At the LDA level, an atomically thin sheet of ordered SnS$_{0.5}$Se$_{1.5}$ (Pc, monoclinic) (layer count 1) (remark: doubtful: it includes the strain energy of another functional's geometry) shows a formation energy of -0.3 eV/atom.

At the r²SCAN+rVV10 level, an atomically thin sheet of WS$_{2}$ (P6$_{3}$/mmc, hexagonal) (layer count 1) shows a formation energy of -0.9 eV/atom.

At the PBEsol level, In$_{2}$PBr (Pmn2$_{1}$, orthorhombic) shows a formation energy of -0.3 eV/atom.

According to r2SCAN, ScAlO$_{3}$ (C2/m, monoclinic) (remark: doubtful: it includes the strain energy of another functional's geometry) has a formation energy of -3.6 eV/atom.

At the PET-OMat-S (machine-learned potential) level, an atomically thin sheet of TaSnSe$_{4}$ (P2/m, monoclinic) (layer count 1) (remark: doubtful: it includes the strain energy of another functional's geometry) shows a formation energy of -0.6 eV/atom.

According to PBEsol, LaAlH$_{6}$ (R$\bar{3}$m, rhombohedral) has a formation energy of -0.4 eV/atom.

At the LDA level, ordered TaTe$_{0.5}$SeS$_{0.5}$ (P3m1, trigonal) (remark: doubtful: it includes the strain energy of another functional's geometry) shows a formation energy of -0.8 eV/atom.

According to PBE, ordered Na$_{0.5}$Li$_{0.5}$TaO$_{3}$ (Cmmm, orthorhombic) (remark: doubtful: it includes the strain energy of another functional's geometry) has a formation energy of -2.7 eV/atom.